{"compound": "BeB2S4", "space_group": "I-42m", "method": "r²SCAN", "formation energy [eV/atom]": -0.61}
{"compound": "α-Hg", "space_group": "R-3m", "system": "no spin", "method": "r2SCAN+D4", "density [g/cm³]": 12.96, "states at Fermi level [per eV per atom]": 0.294, "experimental value": "Hg (solid, R-3m): density = 14.17 g/cm³ (234.3 K, solid at melting point)"}